First-principles data

With binary-encounter-Bethe (BEB) theory on G0W0 levels//ωB97X-D3(BJ), we obtain for gaseous NbF3Cl2 (name: dichlorotrifluoroniobium) (remark: not checked against measurements) a total electron ionization cross section at 15 eV of 0.659 Å², a total electron ionization cross section at 20 eV of 3.39 Å², a total electron ionization cross section at 30 eV of 7.74 Å², a total electron ionization cross section at 50 eV of 11.8 Å², a total electron ionization cross section at 70 eV of 13.2 Å² and a total electron ionization cross section at 100 eV of 13.4 Å².